Ag₂SiSe₃ in Imm2 by SevenNet-l3i5 (machine-learned potential) => lowest q = 0 optical phonon frequency ν_opt (minus sign if imaginary) 34.80 cm⁻¹
VMnIrNi in Pmmm, under uniaxial strain of +1% in the [100] direction by MACE-MPA-0 (machine-learned potential) => lowest q = 0 optical phonon frequency ν_opt (minus sign if imaginary) 145.5 cm⁻¹